DFT results

orthorhombic C₄H₃F₂N (Pbca, No. 61) by vdW-DF3-opt1 → calculated Eg (direct) 3.145 eV
Hf2ZrSiSe8 (P-42m) by vdW-DF-cx → calculated Eg (direct) 0.265 eV
cubic PO₂ (Im3̄, No. 204) by HSE06+D3(BJ) → calculated Eg (direct) 4.977 eV, median photon energy hν for optical transitions 9.936 eV
rhombohedral Cs₂Rb₂HgSb₂ (R3̄m, No. 166), under biaxial strain of -1% in the (0001) plane by RS-DDH → calculated Eg (direct) 1.770 eV
stannite-type Cu₂ZnSiTe₄, -1.5% axial strain in the [110] direction by DFT-HSE06 → calculated Eg (direct) 1.154 eV [observed: unstrained Cu2ZnSiTe4 (tetragonal, I-42m): band gap 1.47 eV]
trigonal Cd₅Hg₃S₈ (P3m1, No. 156), ordered P3m1 structure with 25% unlike-atom pairs by TPSS → calculated Eg (direct) 0.438 eV
vacancy-ordered double perovskite Cs₂HfBr₆ by DFT-HSE06 → calculated Eg (direct) 4.368 eV
hexagonal LaSH (P6̄m2, No. 187), in the YSH lattice by DFT-r2SCAN → calculated Eg (direct) 2.644 eV